When an extra La atom in amorphous Y2Si2O7 (charge +1, mean over cells' lowest sites) is calculated with r2SCAN (remark: this method missed its lab check; a learned potential made the glass), the NN distance around La is 2.30 angstrom.

When Zn_Hf near the a-HfO2/a-InGa3Zn2O8 interface (0.1 Å from interface 1 in a-InGa3Zn2O8, coordinated by 6 O) is calculated with HISS (remark: one site in one model; a metastable level in HSE06; includes a wider rearrangement of the stack; not converged with the cell's size; its depth differs with its charge; the same calculation in HSE06 missed its lab check), the Et − Ev (-1/-2), a-InGa3Zn2O8 is 2.07 eV.

We ran r2SCAN on Al(Zn)–Ag(Zn) in ZnO (zinc oxide) (charge 0, C1 symmetry, local vibrational mode: the 6th highest of 8, in a phonon gap) and found that its fraction of the mode's kinetic energy localized on the defect's Al atom is 0.27, its fraction of the mode's kinetic energy on an O atom 1.79 Å from the defect's Al (larger fraction of 2 such atoms) is 0.11, its fraction of the mode's kinetic energy on one O atom 1.75 Å from the defect Al atom is 0.09, its kinetic energy distribution (KED) fraction for the more weakly contributing of 2 O atoms located 1.79 Å from the defect Al is 0.07, its fraction of the mode's kinetic energy on one O atom 1.80 Å from the defect Al atom is 0.06 and its fractional contribution to the mode kinetic energy from a Zn atom in the neighbourhood of the defect is 0.06.

We ran r2SCAN on an O atom (bonded to 4 Zn at 1.90 to 1.97 Å) in amorphous Ga-Zn oxide (Ga:Zn = 1:5) (defect-free, quenched sample 5) (remark: such values missed their lab check; a learned potential made the glass) and found that its nuclear quadrupole coupling constant C_Q of ¹⁷O is -1.59 MHz and its EFG tensor asymmetry is 0.84.

We ran ωB97M-V//ωB97X-D3(BJ) on the gas-phase dissociation PtHMe(cod)⁺ → PtMe(cod)⁺ + H (cod: 1,5-cyclooctadiene) (remark: not checked against measurements) and found that its reaction energy for dissociation at 0 K is 1.63 eV.

We ran HSE06 on r2SCAN geometries on a Zn atom (bonded to 4 O at 1.98 to 2.09 Å) in indium zinc oxide (amorphous, 1 In per 1 Zn) (no defects, quench #6) (remark: such values missed their lab check; a learned potential made the glass) and found that its ⁶⁷Zn NQCC (C_Q) is 25.5 MHz.

When CoCp2 adsorbed on bare W(110) (molecular adsorption, coverage 0.88 nm⁻²) is calculated with r2SCAN+rVV10 (remark: partly dissociated, with a bond stretched by over 18%), the shortest adsorbate–surface H–W distance is 2.20 angstrom, the largest change in d(Co–C) from the free to the adsorbed molecule is 2.448 angstrom, the largest adsorption-induced change in C-C bond length is 0.108 angstrom and the largest change in d(C–H) from the free to the adsorbed molecule is 0.044 angstrom.

When a rearranged form of fluorinated α-Al2O3(1-102), with terminal F and bridging F, after replacing 1.6 O per nm² by 2 F each (1.22 nm² cell) is calculated with HSE06//r2SCAN+rVV10 (remark: a rebuilt layer, which a real surface needn't reach), the highest occupied state of the slab's upper half relative to the vacuum level is -10.28 eV and the local LUMO energy in the slab's upper half (vacuum level as zero) is -2.71 eV.